DFT results

When CdZnK2As2 (#115) is calculated with HSE06 hybrid DFT, the calculated energy gap is 0.82 eV.